{"formula": "NaSr2IO6", "sg": "P21/c", "case": "holes", "xc": "HSE06 with spin–orbit coupling", "remark": "The holes are so heavy that they may hop rather than move in bands, which the calculation assumes", "highest power factor over relaxation time (300 K) [×10¹⁰ W/(m K² s)]": 11, "highest power factor over relaxation time (600 K) [×10¹⁰ W/(m K² s)]": 11, "highest power factor over relaxation time (900 K) [×10¹⁰ W/(m K² s)]": 11}
{"formula": "SrMgPt₂Ga₂", "sg": "P-3m1", "xc": "r²SCAN", "daylight through a 10 nm film [%]": 36}
{"formula": "La₆N₄Te", "sg": "Cmcm", "xc": "r²SCAN", "states at Fermi level with spin-orbit coupling [per eV per atom]": 0.25}
{"formula": "MnRhPtCu", "sg": "Pmmm", "xc": "r2SCAN with spin–orbit coupling", "magnetic anisotropy constant [MJ/m³]": 1.31, "magnetic anisotropy energy [meV per magnetic atom]": 0.45}
{"formula": "GdAuIn", "sg": "P-62m", "xc": "r²SCAN", "sizes of spin moments (with spin-orbit coupling, Gd) [μB]": 7.09}
{"formula": "Ta2Fe3Ir", "sg": "P63/mmc", "xc": "r²SCAN", "field gradient Vzz (Ir) [×10²¹ V/m²]": 2.64, "field gradient's asymmetry (Ir)": 0.00, "quadrupole coupling size (Ir) [MHz]": 52.1, "highest NQR line (Ir) [MHz]": 26.1}
{"formula": "TeSeO₄", "sg": "Cc", "case": "niobium at the tellurium position (Nb(Te))", "xc": "r2SCAN with HSE06 band edges", "transition level above valence band (+1/-3) [eV]": 2.64, "transition level below conduction band (+1/-3) [eV]": 1.55}
{"formula": "Hf₃ZrO₈", "sg": "P-1", "case": "niobium at the hafnium position (Nb(Hf)), Wyckoff 2i, x = 0.22, y = 0.21, z = 0.98, growth conditions giving the defect its lowest formation energy", "xc": "r2SCAN with HSE06 band edges", "remark": "further charges may be stable", "formation energy with Fermi level in mid gap [eV]": -0.66}
{"formula": "Sc₄HfZr₃", "sg": "Pmn2₁", "xc": "r²SCAN", "energy above hull [meV/atom]": 28}
{"formula": "Sr₄RhGe", "sg": "C2/c", "xc": "r²SCAN", "nearest neighbours (Sr–Rh) [Å]": 3.07, "nearest neighbours (Sr–Ge) [Å]": 3.26}
{"formula": "Sc₂Mg₂Ir₄B", "sg": "I4/mmm", "case": "Ir-193 Moessbauer spectrometry", "xc": "r²SCAN", "quadrupole splitting (Ir) [mm/s]": 5.13, "field gradient Vzz (Ir) [×10²¹ V/m²]": 33.2, "field gradient's asymmetry (Ir)": 0.14}
{"formula": "tristrontium tungstate", "sg": "R-3", "case": "chlorine at the oxygen position (Cl(O)), 18f position, fractional coordinates 0.03, 0.18, 0.41, synthesis conditions most favouring the defect", "xc": "r2SCAN with HSE06 band edges", "remark": "further charges may be stable", "formation energy with Fermi level in mid gap [eV]": 0.14}